At the PBE0@PBE level, the (11-20) face of wurtzite aluminum phosphide (film 7.7 angstroms in thickness) shows a theoretical direct gap E_g,dir of 3.263 eV. As measured, bulk AlP (zincblende, F-43m) has a smallest direct gap of 3.62 eV (298 K).
At the vdW-DF-C09 level, a two-dimensional (2D) nanosheet of alpha-tin monoxide (P4/nmm) (number of layers: 2) shows an EA of 3.45 eV. Experimentally, SnO (P4/nmm) has an electron affinity of 3.8 eV (printed film about 4 nm thick, UPS).
According to DFT (LDA), a (100) film of LiFeAs (about 8 Å thick) has an electronic density of states near the Fermi level (within about 0.2 eV) of 0.704 states/eV per atom, a spin polarization P close to the Fermi level of -33.61 % and a largest local magnetic moment (spin contribution) of 1.972 Bohr magnetons.
According to DFT-HSE06, a slab model of the (100) surface of silica (≈8 Å thick, O → Se substitution at the outermost O sites) has a valence band maximum below the vacuum level of 6.53 eV.
At the DFT-PBEsol level, the cesium zinc bromide CsZnBr3 (P6_3/mmc) shows an ε_∞ (isotropic average) of 3.650, an isotropically averaged refractive index n(λ → ∞) of 1.910 and an extraordinary minus ordinary refractive index of 0.068.
According to rev-vdW-DF2, a sheet of WAsBr (P63mc) (3 layers) (remark: doubtful) has a WF of 6.00 eV.
At the DFT-PBEsol level, a vanadium dopant on a W site in tetragonal tungsten disilicide (I4/mmm) ((001)-oriented, in-plane biaxial strain of +2%, 1 of 9 sites doped) shows a ΔE_sub of -0.23 eV.
At the DFT (LDA) level, a two-dimensional (2D) nanosheet of In3SSeTe (Cm) (number of layers: 2) shows an EA of 4.77 eV.
According to PBE0@PBE, a slab model of the (110) surface of cesium chloride (≈8 Å thick, Cs → Rb substitution at the outermost Cs sites) has a theoretical direct gap E_g,dir of 6.272 eV.
According to DFT (LDA), the (100) face of scandium zirconium silicide ScZr3Si4 (Imm2) (film 7.6 angstroms in thickness) (remark: doubtful: it includes the strain energy of another functional's geometry) has a surface energy σ of 2.57 J m⁻².
According to mBJ, a Ga dopant on an In site (Ga_{In}) in zinc indium aluminum sulfide ZnInAlS4 (R3m) (substituted fraction x = 1/4) has a theoretical energy gap between occupied and unoccupied states of 2.432 eV.
According to DFT-r2SCAN, a neutral Si-on-Ge antisite defect (Si_{Ge}) (3-fold site) in C3Ge2Si4Sn (P3m1) (supercell of 30 atoms) has an avg. 1NN radial relaxation around the defect (+ outward, − inward) of -0.025 Å and a maximum host-atom displacement of 0.035 Å.